{"compound": "Hf3CSb", "space_group": "Cmcm", "method": "r2SCAN", "reflectance dip wavelength [nm]": 390, "reflectivity at the dip [%]": 38}
{"compound": "V6FeRu", "space_group": "Pm-3", "method": "r2SCAN", "remark": "metallic, and in good metals electrons carry most of the heat", "Pugh's ductility index (B/G)": 2.41, "speed of sound (longitudinal) [km s⁻¹]": 6.59, "shear sound velocity [km s⁻¹]": 3.41, "v_m [km s⁻¹]": 3.81, "Debye temperature θ_D [K]": 483, "minimum lattice thermal conductivity [W/(m·K)]": 1.4}
{"compound": "CuPZn", "space_group": "C2", "method": "r2SCAN", "volume per atom [Å³/atom]": 16}
{"compound": "Ag4Sn", "space_group": "I4/m", "method": "r2SCAN", "electric field gradient V_zz at Ag [×10²¹ V/m²]": 0.86, "electric field gradient asymmetry η at the silver nucleus": 0.51, "electric field gradient V_zz at Sn [×10²¹ V/m²]": 1.49, "electric field gradient asymmetry η at the tin nucleus": 0.00}
{"compound": "Ca2Ag3GaAl4", "space_group": "P-4m2", "method": "r2SCAN", "N(E_F) [per eV per atom]": 0.42}
{"compound": "Cu₅Ga₇Sc", "space_group": "Imm2", "method": "r2SCAN", "electron occupation of the 3d subshell per scandium atom": 2.0, "normalized first moment of the occupied Sc 3d projected density of states about E_F [eV]": -2.08, "electron occupation of the 3d subshell per copper atom": 9.7, "normalized first moment of the occupied Cu 3d projected density of states about E_F [eV]": -3.90, "electron occupation of the 4s subshell per gallium atom": 1.1, "normalized first moment of the occupied Ga 4s projected density of states about E_F [eV]": -6.92}
{"compound": "Y3Pd2Ge4", "space_group": "C2/m", "method": "r2SCAN", "ρλ product along the least favorable axis [×10⁻¹⁶ Ω m²]": 55.0}
{"compound": "AlAuCa", "space_group": "Pnma", "method": "r2SCAN", "imaginary part of the dielectric constant due to interband transitions at 0.5 eV": 49, "imaginary part of the dielectric constant due to interband transitions at 0.75 eV": 56, "imaginary part of the dielectric constant due to interband transitions at 1 eV": 42, "imaginary part of the dielectric constant due to interband transitions at 1.25 eV": 31, "imaginary part of the dielectric constant due to interband transitions at 1.5 eV": 24, "imaginary part of the dielectric constant due to interband transitions at 2 eV": 12}
{"compound": "Y3Zn2Si3", "space_group": "Cmcm", "method": "r2SCAN", "computed band-gap energy [eV]": 0.0}
{"compound": "Cs2Sr3Br8", "space_group": "C2/m", "method": "HSE06", "computed E_g^dir [eV]": 5.79, "bandgap calculated with spin–orbit coupling (SOC) [eV]": 5.61}
{"compound": "Ti4Mn5Al", "space_group": "P4/mmm", "method": "r2SCAN", "J_s [T]": 0.56, "spin polarization ratio at the Fermi level [%]": -65}
{"compound": "C₂₀H₆F₁₀N₂", "space_group": "P-1", "method": "HSE06", "computed E_g^dir [eV]": 2.64, "bandgap calculated with spin–orbit coupling (SOC) [eV]": 2.53}
{"compound": "delafossite CuFeO₂", "method": "r2SCAN+U", "conduction-band effective mass parallel to the ab plane [mₑ]": 1.6, "electron effective mass m_e* along the c direction [mₑ]": 2.4}
{"compound": "Al₃Cu₂Hf₃Ir", "space_group": "P-62m", "method": "r2SCAN", "absolute value of eQV_zz/h at the copper nucleus [MHz]": 16.8, "highest NQR transition frequency for Cu [MHz]": 8.38, "electric field gradient V_zz at Al [×10²¹ V/m²]": -1.22, "electric field gradient asymmetry η at the aluminum nucleus": 0.58, "absolute value of eQV_zz/h at the aluminum nucleus [MHz]": 4.34, "highest NQR transition frequency for Al [MHz]": 1.23}
{"compound": "B₂GaRh₅Y₂", "space_group": "P4/mbm", "method": "r2SCAN", "ħω_p [eV]": 2.90, "√⟨v_F²⟩ [×10⁵ m/s]": 3.95, "ρλ [×10⁻¹⁶ Ω m²]": 25.1, "smallest principal plasma frequency [eV]": 2.45, "Drude plasma energy (maximum over directions) [eV]": 3.64, "ρλ product along the best axis [×10⁻¹⁶ Ω m²]": 15.7}
{"compound": "C4H9NaO7", "space_group": "P-1", "method": "r2SCAN+rVV10", "computed E_g^dir [eV]": 3.36}
{"compound": "Ca2HfSnO6", "space_group": "P21/c", "method": "r2SCAN", "minimum Sn–O interatomic distance [angstrom]": 2.06, "minimum Hf–O interatomic distance [angstrom]": 2.08, "minimum Ca–O interatomic distance [angstrom]": 2.33}
{"compound": "Mn22FeC6", "space_group": "Fm-3m", "method": "r2SCAN", "minimum Mn–C interatomic distance [angstrom]": 2.08, "shortest Mn–Mn distance [angstrom]": 2.45, "minimum Mn–Fe interatomic distance [angstrom]": 2.56}
{"compound": "BaInSr", "space_group": "I4mm", "method": "r2SCAN", "minimum Sr–In interatomic distance [angstrom]": 3.47, "minimum Ba–In interatomic distance [angstrom]": 3.67}
{"compound": "C6H4Cl2CuN2", "space_group": "P21/c", "method": "r2SCAN+rVV10", "energy above the convex hull [meV/atom]": 283, "E_coh per atom [eV/atom]": 4.88, "theoretical density [g cm⁻³]": 2.02}
{"compound": "AlPS4", "space_group": "P222", "method": "r2SCAN+rVV10", "conduction-band effective mass [mₑ]": 2.30}
{"compound": "Y11Cu4Al9", "space_group": "Cmmm", "method": "r2SCAN", "volume per atom [Å³/atom]": 22}
{"compound": "La₂PtSn₂", "space_group": "C2/m", "method": "r2SCAN", "N_5d(E_F) of La in states/(eV·La atom)": 0.97, "N_4f(E_F) of La in states/(eV·La atom)": 0.087, "N_5d(E_F) of Pt in states/(eV·Pt atom)": 0.20, "N_5s(E_F) of Sn in states/(eV·Sn atom)": 0.025, "N_5p(E_F) of Sn in states/(eV·Sn atom)": 0.29}
{"compound": "Cl₆Cs₂CuI", "space_group": "I4/mmm", "method": "r2SCAN+rVV10", "energy above the convex hull [meV/atom]": 32, "E_coh per atom [eV/atom]": 2.82, "theoretical density [g cm⁻³]": 3.59, "ΔE_f with SOC [eV/atom]": -1.319}
{"compound": "GdInNi", "space_group": "P-62m", "method": "r2SCAN", "minimum Ni–In interatomic distance [angstrom]": 2.67, "minimum Gd–Ni interatomic distance [angstrom]": 2.95}
{"compound": "Ba₃Fe₂O₉Pb", "space_group": "P-3m1", "method": "HSE06", "computed energy gap for one spin direction [eV]": 2.20}
{"compound": "La2IrPt3Al4", "space_group": "P-4m2", "method": "r2SCAN", "ħω_p [eV]": 3.94, "√⟨v_F²⟩ [×10⁵ m/s]": 4.04, "ρλ [×10⁻¹⁶ Ω m²]": 14.3, "smallest principal plasma frequency [eV]": 2.88, "Drude plasma energy (maximum over directions) [eV]": 4.38, "ρλ product along the best axis [×10⁻¹⁶ Ω m²]": 11.6}
{"compound": "HfPtY", "space_group": "Pnma", "method": "r2SCAN", "mean atoms-in-molecules (AIM) basin volume for Y [Å3]": 16.3, "mean atoms-in-molecules (AIM) basin volume for Hf [Å3]": 16.5, "mean atoms-in-molecules (AIM) basin volume for Pt [Å3]": 34.9}
{"compound": "Lu2Cu2O2SeS", "space_group": "P4mm", "method": "r2SCAN", "n-type DOS effective mass [mₑ]": 0.29, "effective DOS N_c (T = 300 K) [per cm³]": 4e+18, "energy of the next conduction band above the lowest one [eV]": 0.69, "effective mass (holes) [mₑ]": 0.96, "m*_DOS,h [mₑ]": 3.2, "effective density of states in the valence band at 300 K [per cm³]": 1.4e+20}
{"compound": "ClHPu", "space_group": "R-3m", "method": "r2SCAN+rVV10", "n-type DOS effective mass [mₑ]": 27, "effective DOS N_c (T = 300 K) [per cm³]": 3.4e+21, "separation between the lowest conduction band and the next one of the same spin [eV]": 0.09, "effective mass (holes) [mₑ]": 3.2, "m*_DOS,h [mₑ]": 7.1, "effective density of states in the valence band at 300 K [per cm³]": 4.7e+20}
{"compound": "BaRhSbO6", "space_group": "P312", "method": "r2SCAN", "first-order pressure coefficient of the electronic gap [meV/GPa]": 0.8, "computed volumetric deformation potential of the energy gap [eV]": -0.07, "computed slope of the minimum direct gap vs. ln(V/V_0) [eV]": -0.78, "d(log moment)/d(log volume)": 0.12, "bulk modulus B [GPa]": 86.5}
{"compound": "PuTaN3", "space_group": "Pnma", "method": "r2SCAN", "Pu-site μ_spin magnitude (incl. SOC) [μB]": 3.43}